DFT results

We ran MS-PBEl on PbCdSn<sub>2</sub>Se<sub>2</sub>S<sub>2</sub> (C2/m, no. 12) (remark: doubtful: the cell and its end members may not have kept one structure) and found that its energy of mixing from PbCdSn2Se4 and PbCdSn2S4 in the C2/m structure is 3.737 meV/atom.